- LiAlO2 (lithium metaaluminate) (space group R-3m): LDA (remark: doubtful: it includes the strain energy of another functional's geometry) ΔH_f -2.84 eV per atom [experimental value: LiAlO2 (γ, P41212): formation enthalpy = -1188.7 kJ/mol (298.15 K, solution calorimetry)]
- Hf2SeS (space group Imma): PBEsol ΔH_f -1.25 eV per atom
- Sc3HfZr2Ir6 (space group C2/m): PET-MAD-S 1.6 (machine-learned potential) ΔH_f -1.04 eV per atom
- Cd5ZnSTe5 (space group P3m1): r²SCAN ΔH_f -0.57 eV per atom
- Ag4SnIn (space group P4/mmm): r2SCAN+SOC ΔH_f 0.02 eV per atom
- Al2Ni3As (space group R-3m): MACE-MPA-0 (machine-learned potential) ΔH_f -0.30 eV per atom
- InGa4Al3Sb8 (space group R3m): HSE06 ΔH_f -0.25 eV per atom
- Zn2GeO4 (zinc orthogermanate) (space group Cmmm): HSE06 ΔH_f -1.56 eV per atom
- RbGaPH (space group P63mc): r2SCAN+D3(BJ) (remark: doubtful: it includes the strain energy of another functional's geometry) ΔH_f -0.49 eV per atom
- Ru3Ni2 (space group Cmmm): optB86b-vdW (remark: doubtful: it includes the strain energy of another functional's geometry) ΔH_f 0.15 eV per atom
- SrPdH6 (space group R-3m): RPA@r2SCAN ΔH_f -0.23 eV per atom
- RbLiCl2 (space group P4/nmm): HSE06 ΔH_f -2.01 eV per atom
- CoAl3 (space group P4/mmm): HSE06 ΔH_f -0.19 eV per atom [experimental value: CoAl3 (phase not stated): formation enthalpy = -36.4 kcal/mol (298 K)]
- Ca3Cu2O5 (space group Immm): r2SCAN+rVV10 ΔH_f -2.29 eV per atom
- HfSnO4 (space group I41/amd): MACE-MPA-0 (machine-learned potential) ΔH_f -2.50 eV per atom
- LiKSO4 (space group I-4): LDA (remark: doubtful: it includes the strain energy of another functional's geometry) ΔH_f -2.21 eV per atom
- ZrNi4In (space group F-43m): r²SCAN ΔH_f -0.38 eV per atom
- Mn2NiMoO6 (space group R3): optB88-vdW (remark: doubtful: it includes the strain energy of another functional's geometry) ΔH_f -1.73 eV per atom
- Heusler TaRu2Al (space group Fm-3m): BEEF-vdW ΔH_f -0.74 eV per atom
- Pb3HgSTe3 (space group R3m): TPSS (remark: doubtful: it includes the strain energy of another functional's geometry) ΔH_f -0.32 eV per atom
- ZrTiZn2Cu2In2 (space group P-4m2): PBEsol ΔH_f -0.11 eV per atom
- ZnCdHgSe2Te (space group Cm): r²SCAN ΔH_f -0.53 eV per atom
- AgCuNiSnTe4 (space group I-4): LDA (remark: doubtful: it includes the strain energy of another functional's geometry) ΔH_f -0.05 eV per atom
- ZnAl2Se3S (space group Cm): PBEsol ΔH_f -0.84 eV per atom
- SrS2 (strontium disulfide) (space group I4/mcm): rMS-RPBEl ΔH_f -1.36 eV per atom
- RbK3In4Pb2Sn2 (space group I4mm): r2SCAN+rVV10 ΔH_f -0.31 eV per atom
- NaLiHg2I6 (space group Cm): r2SCAN+D3(BJ) ΔH_f -0.98 eV per atom
- Be5Se2Te3 (space group I-4m2): TM ΔH_f -0.48 eV per atom
- GeSi13 (space group R3m): PET-OMat-S (machine-learned potential) ΔH_f 0.00 eV per atom
- Zr2HfNbSe8 (space group C2/m): HSE06 (remark: doubtful: it includes the strain energy of another functional's geometry) ΔH_f -1.34 eV per atom
- CuAg3 (space group Pm-3m): HSE06 (remark: doubtful: it includes the strain energy of another functional's geometry) ΔH_f 0.06 eV per atom
- BiTeF (space group P3m1): rVV10 ΔH_f -1.20 eV per atom